First-principles data

When Cl6PtTl2 [Fm-3m, cubic] is calculated with HSE, the computed electronic band gap is 2.57 eV.
We ran r²SCAN on CrH4Na [C2/c, monoclinic] and found that its site magnetic moment (max.) is 2.12 μ_B, its μ_0M_s is 0.00 T and its energy of the lowest non-ferromagnetic order relative to the ferromagnetic state is -126.2 meV per magnetic atom.
We ran r²SCAN on Na3Se4Te2Y3 [R3m, rhombohedral] and found that its magnetic moment is 0.00 μ_B/atom.
When Na6O7Si2 [P1, triclinic] is calculated with r²SCAN, the volume is 12.8 Å³ per atom.
We ran r2SCAN+D4 on Cl2H2N2O6 [P21/c, monoclinic] and found that its volume is 14.1 Å³ per atom.
We ran GGA-PBE on As3CsF10 [Cm, monoclinic] (compare: mixture) and found that its V_atom (PBE) is 22.93 Å³ per atom and its formation energy ΔEf at the Perdew–Burke–Ernzerhof level is -2.254 eV atom⁻¹.
We ran r²SCAN on O9Rb2V4 [C2/m, monoclinic] and found that its heat of formation is -2.50 eV atom⁻¹.
We ran HSE on K2P3 [Fddd, orthorhombic] and found that its computed electronic band gap is 1.65 eV.
When C4K2Mg [I-42d, tetragonal] is calculated with r²SCAN, the magnetic moment is 0.00 μ_B/atom.
When Be4CCaN2 [R-3m, rhombohedral] is calculated with r²SCAN, the heat of formation is -0.84 eV atom⁻¹.
We ran r²SCAN on C2GaIrV4 [P-6m2, hexagonal] and found that its B0 is 237 GPa.
When NaBa2NpO6 [Fm-3m] is calculated with r²SCAN, the magnetic moment is 0.00 μ_B/atom.